Simulation summary

cluster of 2 niobium atoms on a silanized, (101)-oriented α-cristobalite SiO$_{2}$ substrate with 2.4 trimethylsilyloxy and 2.4 OH groups per square nanometre, lowest-energy flat-lying configuration
functional: r²SCAN+rVV10
remark: may include a change of the surface itself; an atom lies within the surface; the flat form isn't level
shortest intracluster Nb–Nb distance: 2.11 Å
minimum distance to surface H atoms: 2.20 Å
overall charge state of the cluster from Bader charge analysis: 0.60 e
Hirshfeld-partitioned net spin moment on the supported cluster: 0.0 Bohr magnetons
cluster/support interaction energy with the isolated cluster kept at its adsorbed geometry (positive for attraction): 1.48 eV